DFT results

HSE06 (partly with r2SCAN force constants) + T-matrix and Boltzmann transport run on zinc-blende indium phosphide, P vacancy, [defect] = 1×10²⁰ cm⁻³, q = +3, ignoring scattering from mobile carriers (remark: the same calculation in r2SCAN missed its lab check on dopants that give free carriers; the defect's scattering is probably a little low; a lower structure may have been missed; this charge state may not be the stable one) finished: κ_L reduction at 300 K = 76 %, additional thermal resistivity at 300 K = 44 m K/kW
HSE06 (partly with r2SCAN force constants) + T-matrix and Boltzmann transport run on 3C-silicon carbide (F-43m, #216), W(Si) center, [defect] = 1×10²⁰ cm⁻³, q = +2, ignoring scattering from mobile carriers (remark: the same calculation in r2SCAN missed its lab check on dopants that give free carriers; the defect's scattering is probably a little low; from a small supercell, whose images affect the defect strongly) finished: κ_L reduction at 300 K = 71 %, additional thermal resistivity at 300 K = 4.5 m K/kW
r2SCAN + T-matrix and Boltzmann transport run on cubic boron phosphide, Ta(B) center, neutral defect with 2 unpaired electrons, concentration 1 × 10²⁰ cm⁻³ (remark: this method missed its lab check; leaves out scattering by the defect's spin or reorientation) finished: κ_L reduction at 300 K = 78 %, additional thermal resistivity at 300 K = 7.6 m K/kW
PBEsol (partly with r2SCAN force constants) + T-matrix and Boltzmann transport run on zinc-blende GeSi (F-43m, #216), H(i) center, modeled as ordered, q = +1 defects at 1E20/cm³, no phonon scattering by electrons or holes (remark: the same calculation in r2SCAN missed its lab check on dopants that give free carriers; the real, disordered material conducts heat much less well; rough, as an atom is too loosely held to be harmonic) finished: κ_L reduction at 300 K = 39 %, additional thermal resistivity at 300 K = 5.8 m K/kW
PBEsol (partly with r2SCAN force constants) + T-matrix and Boltzmann transport run on β-gallium oxide (C2/m, #12), H(i) center, charge state +1, free-carrier scattering neglected, defect concentration 1 × 10²⁰ cm⁻³, directionally averaged (remark: the same calculation in r2SCAN missed its lab check on dopants that give free carriers; the defect's scattering is probably a little low; probably a little high, from the phonon mesh; rough, as an atom is too loosely held to be harmonic) finished: κ_L reduction at 300 K = 13 %, additional thermal resistivity at 300 K = 8.6 m K/kW
PBEsol (partly with r2SCAN force constants) + T-matrix and Boltzmann transport run on tetragonal germanium dioxide, F(O) center, charge state +1, free-carrier scattering neglected, defect concentration 1 × 10²⁰ cm⁻³, directionally averaged (remark: the same calculation in r2SCAN missed its lab check on dopants that give free carriers; the defect's scattering is probably a little low) finished: κ_L reduction at 300 K = 8.8 %, additional thermal resistivity at 300 K = 2.2 m K/kW
HSE06 (partly with r2SCAN force constants) + T-matrix and Boltzmann transport run on rhombohedral ZnInGaO4 (indium gallium zinc oxide) (R3m, #160), As(Ga) center, ordered cell, q = +2, no phonon-electron scattering, n_def = 1e20 cm⁻³, isotropic average (remark: the same calculation in r2SCAN missed its lab check on dopants that give free carriers; the defect's scattering is probably a little low; the real, disordered material conducts heat much less well; probably a little high, from the phonon mesh) finished: κ_L reduction at 300 K = 11 %, additional thermal resistivity at 300 K = 4.7 m K/kW
HSE06 (partly with r2SCAN force constants) + T-matrix and Boltzmann transport run on wurtzite AlN (P63mc), Na on Al's site, charge -2, no free-carrier scattering, 1e20 defects/cm³, averaged over directions (remark: the same calculation in r2SCAN missed its lab check on dopants that give free carriers; the defect's scattering is probably a little low) finished: κ_L reduction at 300 K = 49 %, additional thermal resistivity at 300 K = 2.8 m K/kW
r2SCAN + T-matrix and Boltzmann transport run on zinc-blende aluminum arsenide, Si(i) center, [defect] = 1×10²⁰ cm⁻³, q = +2, ignoring scattering from mobile carriers (remark: this method missed its lab check on dopants that give free carriers; the defect's scattering is probably a little low) finished: κ_L reduction at 300 K = 72 %, additional thermal resistivity at 300 K = 26 m K/kW
HSE06 (partly with r2SCAN force constants) + T-matrix and Boltzmann transport run on zinc-blende gallium phosphide (F-43m, #216), C(P) center, [defect] = 1×10²⁰ cm⁻³, q = -1, ignoring scattering from mobile carriers (remark: the same calculation in r2SCAN missed its lab check on dopants that give free carriers; the defect's scattering is probably a little low) finished: κ_L reduction at 300 K = 26 %, additional thermal resistivity at 300 K = 3.0 m K/kW
PBEsol (partly with r2SCAN force constants) + T-matrix and Boltzmann transport run on bixbyite indium oxide, Cu(In) center, In site with S6 symmetry, neutral charge state, 2 unpaired electrons, defect concentration 1×10²⁰ cm⁻³ (remark: the same calculation in r2SCAN missed its lab check; leaves out scattering by the defect's spin or reorientation) finished: κ_L reduction at 300 K = 4.4 %, additional thermal resistivity at 300 K = 3.6 m K/kW
r2SCAN + T-matrix and Boltzmann transport run on wurtzite GaN (P63mc), Pt on Ga's site, neutral, 3 unpaired electrons, 1e20 defects/cm³, averaged over directions (remark: this method missed its lab check; leaves out scattering by the defect's spin or reorientation) finished: κ_L reduction at 300 K = 61 %, additional thermal resistivity at 300 K = 6.6 m K/kW